Calculated properties

Within HSE06, ZnMg4S4Te in I-4, tetragonal is found to have a lowest optical phonon at the zone centre (negative if imaginary) of 90.48 cm⁻¹.